{"compound": "a-SiO2 slab with 4.1 surface OH per nm²", "system": "tricarbonyl(cycloheptatriene)molybdenum adsorbed on a full inhibitor layer of acetic acid (bound by AcOH + OH* → C2H3O2* + H2O; 3.4 per nm²), 1.45 nm² cell", "method": "transition-state theory on r2SCAN+rVV10", "remark": "not checked against measurements; one patch of a glass that a learned potential made; the slab has a lower form; with estimated vibrations", "Arrhenius E_a for molecular desorption at 250 °C [eV]": 0.64, "log10(A_des / s⁻¹) for molecular desorption at 250 °C": 17.9, "decadic logarithm of the molecular desorption rate constant in s⁻¹ at 150 °C": 10.3, "decadic logarithm of the molecular desorption rate constant in s⁻¹ at 250 °C": 11.8, "decadic logarithm of the molecular desorption rate constant in s⁻¹ at 350 °C": 12.8}